DFT results

tetragonal PdPtCaGe2 [I-4m2, tetragonal] was studied in r²SCAN, where its elastic modulus C33 equals 159.1 GPa, its elastic modulus C44 equals 36.60 GPa, its Voigt-Reuss-Hill Poisson ratio ν_VRH equals 0.382, its longitudinal wave velocity of the polycrystalline aggregate equals 3.976 km s⁻¹, its isotropic aggregate V_S equals 1.741 km s⁻¹ and its Debye temperature from elastic constants equals 220.0 K.
Within HSE, Mg4IrAuIn2 [P-6m2] is found to have an elastic modulus C33 of 134.4 GPa, an elastic modulus C44 of 27.40 GPa, a Voigt-Reuss-Hill Poisson ratio ν_VRH of 0.318, a longitudinal wave velocity of the polycrystalline aggregate of 4.126 km s⁻¹, an isotropic aggregate V_S of 2.133 km s⁻¹ and a Debye temperature from elastic constants of 261.7 K.
Cs2MgSnSe4 [I-42m] (on the lattice of Cs2MgSnTe4) was studied in GGA-PBEsol, where its elastic modulus C33 equals 48.96 GPa, its elastic modulus C44 equals 2.91 GPa, its Voigt-Reuss-Hill Poisson ratio ν_VRH equals 0.210, its longitudinal wave velocity of the polycrystalline aggregate equals 1.964 km s⁻¹, its isotropic aggregate V_S equals 1.190 km s⁻¹ and its Debye temperature from elastic constants equals 116.6 K.
Within r²SCAN, Ca2SF2 [P-3m1] is found to have an elastic modulus C33 of 136.4 GPa, an elastic modulus C44 of 51.41 GPa, a Voigt-Reuss-Hill Poisson ratio ν_VRH of 0.254, a longitudinal wave velocity of the polycrystalline aggregate of 6.710 km s⁻¹, an isotropic aggregate V_S of 3.854 km s⁻¹ and a Debye temperature from elastic constants of 493.1 K.
Within BEEF-vdW, trigonal Y2CI2 [P-3m1, trigonal] is found to have an elastic modulus C33 of 26.11 GPa, an elastic modulus C44 of 4.22 GPa and a Voigt-Reuss-Hill Poisson ratio ν_VRH of 0.267.
tetragonal Al3CuP2Se2 [P-4m2, tetragonal] was studied in HSE, where its elastic modulus C33 equals 109.0 GPa, its elastic modulus C44 equals 47.55 GPa, its Voigt-Reuss-Hill Poisson ratio ν_VRH equals 0.289, its longitudinal wave velocity of the polycrystalline aggregate equals 6.012 km s⁻¹, its isotropic aggregate V_S equals 3.275 km s⁻¹ and its Debye temperature from elastic constants equals 393.0 K.
Within GGA-PBEsol, tetragonal TiRu4Ta3 [I4/mmm, tetragonal] is found to have an elastic modulus C33 of 353.8 GPa, an elastic modulus C44 of 91.90 GPa, a Voigt-Reuss-Hill Poisson ratio ν_VRH of 0.342, a longitudinal wave velocity of the polycrystalline aggregate of 5.342 km s⁻¹, an isotropic aggregate V_S of 2.617 km s⁻¹ and a Debye temperature from elastic constants of 353.6 K.
Within N12, hexagonal BiPbRb [P6_3mc, hexagonal] is found to have an elastic modulus C33 of 21.52 GPa, an elastic modulus C44 of 9.56 GPa, a Voigt-Reuss-Hill Poisson ratio ν_VRH of 0.272, a longitudinal wave velocity of the polycrystalline aggregate of 2.052 km s⁻¹, an isotropic aggregate V_S of 1.148 km s⁻¹ and a Debye temperature from elastic constants of 108.3 K.